| Formula | Space group | Theory | Remark | Enthalpy of mixing ΔH_mix from the I4̄2d end members LiGaTe₂ and LiAlTe₂ [meV/atom] |
|---|---|---|---|---|
| tetragonal AlGaLi₂Te₄ | #82 | DFT (LDA) | doubtful: it includes the strain energy of another functional's geometry | 0.859 |